First-principles data

- AgIrTi4 (space group P4/mmm): DFT (PBEsol) lowest zone-centre optic mode frequency (negative when imaginary) 86.97 1/cm, phonon-limited in-plane resistivity ρab at 300 K 20.30 μΩ cm, phonon-limited electrical resistivity ρc at 300 K 32.61 μΩ cm, total EPC strength λ 0.246, electronic mean free path ℓ at 300 K 7.922 nm
- InRuZnZr (space group F-43m): DFT (PBEsol) lowest zone-centre optic mode frequency (negative when imaginary) 113.7 1/cm